Compound & Space group & System & observed & Functional & Result \\
\hline
CsHgCl & P6$_3$/mmc, hexagonal & - & - & r²SCAN & formation enthalpy -1.4 eV per atom \\
Zr$_6$FeIn$_2$ & P$\bar{6}$2m, hexagonal & - & - & PBEsol & D$_{calc}$ 7.40 g/cm³; N(E$_F$) 1.34 per eV per atom \\
CaMgSi & Pnma, orthorhombic & - & - & r²SCAN & formation enthalpy -0.4 eV per atom \\
GdBrF & R3m, rhombohedral & - & - & r2SCAN+rVV10 & atomic volume 22 Å³ per atom \\
Ni$_8$Zn$_2$Ga$_3$Ge$_3$ & R3, rhombohedral & - & - & PBE & magnetic moment per atom 0.0 μB per atom \\
ThFeP$_2$ & Cccm, orthorhombic & NSP calculation & - & r²SCAN & D$_{calc}$ 8.15 g/cm³; cohesive energy per atom 5.23 eV per atom; N(E$_F$) 0.651 per eV per atom \\
α-Hg$_3$S$_2$Cl$_2$ & - & - & density 6.89 g/cm³ (corderoite (α), cubic) & r²SCAN & D$_{calc}$ 6.60 g/cm³; E$_{compound}$ − E$_{competing}$ phases -64 meV per atom; cohesive energy per atom 1.96 eV per atom \\
Ba$_2$MgTeO$_6$ & Fm$\bar{3}$m, cubic & - & - & r2SCANh & magnetic moment per atom 0.0 μB per atom \\
Sc$_3$Si & Pm$\bar{3}$m, cubic & - & - & PBE & D$_{calc}$ 3.36 g/cm³; E$_{compound}$ − E$_{competing}$ phases 158 meV per atom; cohesive energy per atom 4.59 eV per atom; N(E$_F$) 1.50 per eV per atom \\
LaCuZn & Pnma, orthorhombic & - & - & PBE & modulus of elasticity in shear 17.3 GPa; Young's modulus of elasticity 47 GPa \\
HfTaSi & P4/nmm, tetragonal & - & - & r²SCAN & D$_{calc}$ 12.12 g/cm³; E$_{compound}$ − E$_{competing}$ phases 0 meV per atom; cohesive energy per atom 7.03 eV per atom; N(E$_F$) 0.35 per eV per atom \\
CaLa$_2$NiO$_6$ & P2$_1$/c, monoclinic & - & - & r2SCAN+U & D$_{calc}$ 6.14 g/cm³; E$_{compound}$ − E$_{competing}$ phases 53 meV per atom \\